hexagonal CuCaSb in P6₃/mmc, No. 194 was studied in r2SCAN, where its plasma frequency along the b axis equals 0.44 eV and its ω_p (E ∥ c) equals 0.22 eV.